{"formula": "cubic Zr3Al", "sg": "Pm-3m", "case": "vacancy-mediated Zr self-diffusion jump, jump distance 3.1 Å, fractional displacement (0.5, 0, 0.5)", "xc": "r2SCAN", "remark": "not checked against measurements", "energy barrier [eV]": 1.01}